Task: estimate the r2SCAN+rVV10 result for BaHgSiSe4 (space group Ama2).
Answer: nearest neighbours (Si–Se) 2.25 Å, nearest neighbours (Hg–Se) 2.55 Å and nearest neighbours (Ba–Se) 3.32 Å

Task: estimate the r2SCAN meta-GGA result for Zr6CO2N3 (space group C2/m).
Answer: nearest neighbours (Zr–N) 2.23 Å, nearest neighbours (Zr–C) 2.28 Å and nearest neighbours (Zr–O) 2.36 Å

Q: What does r2SCAN meta-GGA give for V2Au3 (space group P4/nmm)?
A: The nearest neighbours (V–Au) is 2.72 Å.

Q: What does r2SCAN meta-GGA give for Zr4Ni (space group P-1)?
A: The nearest neighbours (Zr–Ni) is 2.53 Å and the nearest neighbours (Zr–Zr) is 2.86 Å.

Task: estimate the r2SCAN meta-GGA result for La2ScIn2 (space group Immm).
Answer: nearest neighbours (Sc–In) 2.98 Å and nearest neighbours (La–In) 3.44 Å

Task: estimate the r2SCAN+rVV10 result for C9H5BrO2 (space group P2_1).
Answer: nearest neighbours (C–H) 1.08 Å, nearest neighbours (C–O) 1.24 Å, nearest neighbours (C–C) 1.35 Å and nearest neighbours (C–Br) 1.90 Å

Task: estimate the r2SCAN meta-GGA result for Ni3Cu2Zn3 (space group Immm).
Answer: nearest neighbours (Ni–Zn) 2.44 Å and nearest neighbours (Cu–Cu) 2.46 Å

Task: estimate the r2SCAN+U result for CoMn4O8 (space group C2/m).
Answer: nearest neighbours (Mn–O) 1.90 Å and nearest neighbours (Co–O) 1.92 Å

Task: estimate the r2SCAN meta-GGA result for Ta2CrMn8Al (space group Cm).
Answer: nearest neighbours (Mn–Mn) 2.35 Å, nearest neighbours (Ta–Mn) 2.76 Å, nearest neighbours (Ta–Ta) 2.78 Å, nearest neighbours (Cr–Mn) 2.79 Å and nearest neighbours (Mn–Al) 2.81 Å

Q: What does r2SCAN+U give for NaFePO4 (space group Pnma)?
A: The nearest neighbours (P–O) is 1.53 Å, the nearest neighbours (Fe–O) is 2.09 Å and the nearest neighbours (Na–O) is 2.30 Å.

Q: What does r2SCAN meta-GGA give for HfRh5In4 (space group P4/mmm)?
A: The nearest neighbours (Hf–Rh) is 2.76 Å and the nearest neighbours (Rh–In) is 2.77 Å.

Task: estimate the r2SCAN meta-GGA result for Sr2Pt3Al9 (space group Cmcm).
Answer: nearest neighbours (Pt–Al) 2.63 Å and nearest neighbours (Sr–Al) 3.11 Å

Q: What does r2SCAN+rVV10 give for ordered K1.5Li0.5Te (space group Ibam)?
A: The nearest neighbours (Li–Te) is 2.91 Å and the nearest neighbours (K–Te) is 3.40 Å.

Q: What does r2SCAN meta-GGA give for NbSi (space group Pnma)?
A: The nearest neighbours (Si–Si) is 2.41 Å and the nearest neighbours (Nb–Si) is 2.61 Å.

Task: estimate the r2SCAN+rVV10 result for La4Zn3Sb8 (space group I-42m).
Answer: nearest neighbours (Zn–Sb) 2.72 Å, nearest neighbours (Sb–Sb) 3.12 Å and nearest neighbours (La–Sb) 3.33 Å

Task: estimate the r2SCAN meta-GGA result for Ca3In2Ge4 (space group C2/m).
Answer: nearest neighbours (Ge–Ge) 2.61 Å, nearest neighbours (In–Ge) 2.68 Å and nearest neighbours (Ca–Ge) 2.92 Å

Q: What does r2SCAN meta-GGA give for Sc2Os5B4 (space group Pbam)?
A: The nearest neighbours (B–B) is 1.93 Å, the nearest neighbours (Os–B) is 2.18 Å and the nearest neighbours (Sc–Os) is 2.66 Å.

Q: What does r2SCAN meta-GGA give for SmPtSn (space group P-62m)?
A: The nearest neighbours (Pt–Sn) is 2.81 Å and the nearest neighbours (Sm–Pt) is 3.06 Å.

Q: What does r2SCAN meta-GGA give for Mg2HF3 (space group Amm2)?
A: The nearest neighbours (Mg–H) is 1.93 Å and the nearest neighbours (Mg–F) is 1.98 Å.

Task: estimate the r2SCAN+rVV10 result for K2PmSmS4 (space group P2/m).
Answer: nearest neighbours (Sm–S) 2.82 Å, nearest neighbours (Pm–S) 2.83 Å and nearest neighbours (K–S) 3.18 Å

Q: What does r2SCAN meta-GGA give for Y3CuS (space group Pnma)?
A: The nearest neighbours (Y–S) is 2.72 Å and the nearest neighbours (Y–Cu) is 2.86 Å.

Task: estimate the r2SCAN+rVV10 result for Ba2CaSe3 (space group P-3m1).
Answer: nearest neighbours (Ca–Se) 3.05 Å and nearest neighbours (Ba–Se) 3.26 Å

Task: estimate the r2SCAN meta-GGA result for Sr4Au3In (space group Pmm2).
Answer: nearest neighbours (Au–In) 2.94 Å, nearest neighbours (Au–Au) 2.99 Å and nearest neighbours (Sr–Au) 3.25 Å

Q: What does r2SCAN meta-GGA give for PbGd2O2 (space group I4/mmm)?
A: The nearest neighbours (Gd–O) is 2.25 Å and the nearest neighbours (Pb–Gd) is 3.65 Å.